First-principles data

optB88-vdW run on NbS₈Se₂W₄ (space group Cm), W(Se) (q = 0) (site 1 of 2), 30-atom cell, from the pure elements (remark: doubtful: it includes the strain energy of another functional's geometry) finished: formation enthalpy = 4.8 eV